Simulation summary

When TiMo5AlAg in Pmm2, No. 25 is calculated with HSE03, the DOS near E_F (about ±0.2 eV) is 0.712 states/eV per atom.
When CuYSn in P6_3mc, No. 186 is calculated with r²SCAN, the DOS near E_F (about ±0.2 eV) is 0.135 states/eV per atom.
We ran AM05 on VAu in P21/m and found that its DOS near E_F (about ±0.2 eV) is 0.935 states/eV per atom and its average Fermi velocity is 3.192 10⁵ m/s.
When ZrGeSb in P4/nmm (+2% uniaxial strain along [001]) is calculated with r²SCAN, the DOS near E_F (about ±0.2 eV) is 0.324 states/eV per atom, the E(ε) − E(0) is 4.985 meV atom⁻¹ and the axial stress under uniaxial loading (tensile positive) is 3.633 GPa.
When FeNi4 in Immm (-1.5% biaxial strain in the (100) plane) is calculated with GGA-PBEsol, the DOS near E_F (about ±0.2 eV) is 1.170 states/eV per atom, the spin polarization ratio near the Fermi energy is -71.54 %, the max. atomic spin moment m_s is 2.632 Bohr magnetons, the E(ε) − E(0) is 6.730 meV atom⁻¹ and the average in-plane stress (σ_xx + σ_yy)/2 (tensile > 0) is -6.977 GPa.
When Sc2CH2 in P-3m1, No. 164 (+1% biaxial strain in the (0001) plane, other dimensions held) is calculated with r²SCAN, the DOS near E_F (about ±0.2 eV) is 0.116 states/eV per atom, the E(ε) − E(0) is 2.175 meV atom⁻¹ and the average in-plane stress (σ_xx + σ_yy)/2 (tensile > 0) is 3.152 GPa.
We ran r2SCAN+rVV10 on Pd4PtAg4 in I4/mmm, No. 139 and found that its DOS near E_F (about ±0.2 eV) is 0.457 states/eV per atom.
We ran r²SCAN on CaIr2B2 in Fddd, No. 70 (on the lattice of SrIr2B2) and found that its DOS near E_F (about ±0.2 eV) is 0.156 states/eV per atom.
When CoMn in R-3m is calculated with GGA-PBEsol, the DOS near E_F (about ±0.2 eV) is 1.619 states/eV per atom and the average Fermi velocity is 2.601 10⁵ m/s.
We ran SCAN on Al4N3P in Pmm2 and found that its DOS near E_F (about ±0.2 eV) is 0.056 states/eV per atom.
When MgScPt2Ga2 in P-3m1, No. 164 is calculated with GGA-PBEsol, the DOS near E_F (about ±0.2 eV) is 0.431 states/eV per atom, the G_VRH is 44.33 GPa, the Hill-averaged Young's modulus is 118.9 GPa, the elastic tensor component C11 is 246.1 GPa, the elastic tensor component C12 is 143.5 GPa and the elastic tensor component C13 is 74.40 GPa.
We ran MS1 on CaLaNi2As2 in P-3m1, No. 164 and found that its DOS near E_F (about ±0.2 eV) is 0.367 states/eV per atom.
We ran GGA-PBEsol on VFe3 in Pm-3m, No. 221 (+1% uniaxial strain along [111]) (remark: doubtful) and found that its DOS near E_F (about ±0.2 eV) is 0.955 states/eV per atom, its average Fermi velocity is 3.636 10⁵ m/s, its spin polarization ratio near the Fermi energy is -35.43 %, its max. atomic spin moment m_s is 1.107 Bohr magnetons, its E(ε) − E(0) is 1.360 meV atom⁻¹ and its axial stress under uniaxial loading (tensile positive) is 4.027 GPa.
When 3R-TaS2 in R3m (-3% uniaxial strain along [0001], other dimensions held) is calculated with r2SCAN+D3(BJ), the DOS near E_F (about ±0.2 eV) is 0.747 states/eV per atom, the average Fermi velocity is 2.719 10⁵ m/s, the E(ε) − E(0) is 3.292 meV atom⁻¹ and the axial stress under uniaxial loading (tensile positive) is -1.992 GPa.
When Pd2B in Pnnm (-3.6% biaxial strain in the (100) plane, other dimensions held) is calculated with GGA-PBEsol, the DOS near E_F (about ±0.2 eV) is 0.242 states/eV per atom, the E(ε) − E(0) is 46.78 meV atom⁻¹ and the average in-plane stress (σ_xx + σ_yy)/2 (tensile > 0) is -18.35 GPa.
When Ta2WMo2 in I4mm is calculated with HSE06, the DOS near E_F (about ±0.2 eV) is 0.480 states/eV per atom.
When hexagonal diamond tin in P6_3/mmc, No. 194 is calculated with HSE06, the DOS near E_F (about ±0.2 eV) is 0.014 states/eV per atom.
We ran optB86b-vdW on Ir2Ni4In2BC in I4/mmm, No. 139 and found that its DOS near E_F (about ±0.2 eV) is 0.553 states/eV per atom.
We ran GGA-PBEsol on AlB2-type HfB2 in P6/mmm (-3% uniaxial strain along [11-20]) and found that its DOS near E_F (about ±0.2 eV) is 0.090 states/eV per atom, its E(ε) − E(0) is 17.12 meV atom⁻¹ and its axial stress under uniaxial loading (tensile positive) is -19.14 GPa.
When Pd2AuSbSn in P3m1, No. 156 is calculated with SCAN, the DOS near E_F (about ±0.2 eV) is 0.374 states/eV per atom.
We ran HSE06 on ordered Hf0.5Ti0.5Ge in P2/m, No. 10 and found that its DOS near E_F (about ±0.2 eV) is 0.264 states/eV per atom and its average Fermi velocity is 4.989 10⁵ m/s.
When Zr2Ru3PtSi3 in Amm2, No. 38 is calculated with WC, the DOS near E_F (about ±0.2 eV) is 0.610 states/eV per atom.
We ran rVV10 on rock-salt hafnium carbide in Fm-3m, No. 225 (+0.5% uniaxial strain along [110]) and found that its DOS near E_F (about ±0.2 eV) is 0.141 states/eV per atom, its direction-averaged ω_p is 3.512 eV, its bulk resistivity × MFP, directional mean is 27.45 10⁻¹⁶ Ω m², its E(ε) − E(0) is 0.399 meV atom⁻¹ and its axial stress under uniaxial loading (tensile positive) is 2.075 GPa.
We ran r²SCAN on Ag5Cu4 in I4/mmm and found that its DOS near E_F (about ±0.2 eV) is 0.272 states/eV per atom.